Computed values

1. glassy Hf0.92Si0.08Ox: r²SCAN+rVV10 (remark: a learned potential made the glass) density 8.83 g/cm³
2. non-crystalline Co0.84B0.08Ta0.04Zr0.04: r2SCAN (remark: a learned potential made the glass) density 9.10 g/cm³